Simulation summary

vdW-DF-cx predicts that the (010) PtSn4-type IrSn4 surface (t_film = 23.0 Å) has a work function of 4.25 eV.
optB88-vdW gives the (100) Nb6VPd surface [I4/mmm] (t_film = 9.1 Å) a work function of 4.59 eV.
HSE06 predicts that the (100) surface of IrAu2Zn5 [I4/mmm] (10.0 Å film) (remark: doubtful: the cells may differ in a second way, such as a distortion that only some of them made, so their differences needn't come from the stated change) has a work function of 4.50 eV.
r2SCAN gives the (110) YScAgCu surface [P4mm] (t_film = 9.5 Å) a work function of 3.35 eV.
PBEsol gives the (001) Fe4PdNi7 surface [P-1] (t_film = 18.4 Å) a work function of 5.12 eV.
HSE12s gives the (10-10) surface of TiNbMo4Ru2 [R-3m] (6.4 Å film) a work function of 3.91 eV.
PBEsol predicts that the (100) surface of Mn3Si [Pmmn] (8.2 Å film) (remark: doubtful) has a work function of 4.80 eV.
PBEsol+SOC predicts that the (100) Ni4Au3 surface [I4/mmm] (t_film = 4.1 Å) has a work function of 4.77 eV.
PBEsol predicts that a (311) film of PtAl2 (about 7 Å thick, with In for the outermost Al) has a work function of 4.37 eV.
r2SCAN+SOC predicts that the (101) La2Sb surface [P4/nmm] (t_film = 4.1 Å) has a work function of 2.68 eV.
r2SCAN gives the (100) surface of Sc5Co2In4 [Pbam] (11.2 Å film) a work function of 3.60 eV.
PBEsol gives the (100) Nb3Rh7 surface [C2/m] (t_film = 20.6 Å) a work function of 4.10 eV.
PBEsol predicts that the (100) Mn3Zn2Ga2 surface [C2/m] (t_film = 9.0 Å) has a work function of 4.35 eV.
PBEsol predicts that the (010) Zr6C2O surface [Pnnm] (t_film = 11.3 Å) has a work function of 3.06 eV.
PBEsol predicts that the (010) ZrMoSi surface [Pnma] (t_film = 5.2 Å) has a work function of 4.01 eV.
PBEsol predicts that the (010) surface of Hf3WC4 [C2/m] (4.8 Å film) has a work function of 3.77 eV.
PBEsol predicts that the (110) ZrNbMn2 surface [P4/mmm] (t_film = 4.3 Å) has a work function of 4.09 eV.
HSE06 gives the (10-10) surface of HfRhAs [P-62m] (5.7 Å film) a work function of 3.78 eV.
HSE06 predicts that the (100) Co3Pt4Ni surface [I4/mmm] (t_film = 5.7 Å) has a work function of 4.83 eV.
LDA predicts that the (001) surface of MnGaSn [I4/mmm] (6.1 Å film) (remark: doubtful) has a work function of 4.84 eV.
HSE06 gives the (001) ScZr8 surface [I4/mmm] (t_film = 6.6 Å) a work function of 3.49 eV.
PBEsol predicts that the (110) Hf2Nb2CN3 surface [P2/m] (t_film = 13.3 Å) has a work function of 3.62 eV.
PBEsol predicts that the (001) surface of RuAl2 [I4/mmm] (8.4 Å film) has a work function of 3.06 eV.
HSE06 predicts that the (101) RhPd4Zn5 surface [P4/mmm] (t_film = 5.9 Å) has a work function of 4.20 eV.